Simulation summary

LC-ωPBE-D3(BJ)/SMD//B3LYP-D4 run on aqueous cleavage of the Si-N bond of SiF3-NHSiH3 (a cluster model of silicon nitride) by water (helped by acetic acid), associative alternative to the lowest reaction path identified, at 1 M etchant with 3 more explicit waters (remark: this method missed its lab check; rough, as a constrained structure stands in for a saddle; ωB97M-V's Si-N barriers are far below those from measured etch rates) finished: overall free-energy barrier ΔG‡ (25 °C, largest climb from the reactants or any earlier minimum) = 27.4 kJ/mol
transition-state theory on HSE06-D3(BJ)//r²SCAN+rVV10 run on OH-covered wurtzite CoO(0001) (5.7 bridging OH/nm²) as a model for the native oxide on Co, reaction O-H* + MoO2Cl2 → O-MoO2Cl* + HCl, 1.40 nm² periodic slab, gas held at 10 Pa (remark: r2SCAN+rVV10 missed its lab check on sticking probabilities; a lower path may exist; a structure isn't fully relaxed; other bonds change too) finished: base-10 logarithm of the reactive sticking coefficient, 250 °C = 0.0